Computed values

HfMnAs2 (P-3m1) by DFT-r2SCAN -> DOS at the Fermi level 0.27 per eV per atom
Ag2GaAl2 (R-3m) by DFT-r2SCAN -> DOS at the Fermi level 0.25 per eV per atom
orthorhombic Fe₃Ni₄Zn (Pmmm) by DFT-r2SCAN -> DOS at the Fermi level 0.54 per eV per atom
tetragonal La₂Ni₄Sn₃Sb (P4̄m2) by DFT-r2SCAN -> DOS at the Fermi level 0.58 per eV per atom
tetragonal NiRh₅Ga₄ (P4/mmm) by DFT-r2SCAN -> DOS at the Fermi level 0.37 per eV per atom
rhombohedral Sc₂Mg₂Ni₃ (R3̄m) by DFT-r2SCAN -> DOS at the Fermi level 0.57 per eV per atom
orthorhombic BaIn₂SnBi₂ (Pmc2₁) by r2SCAN+rVV10 -> DOS at the Fermi level 0.39 per eV per atom
tetragonal ZrRuAu₂ (P4/mmm) by DFT-r2SCAN -> DOS at the Fermi level 0.16 per eV per atom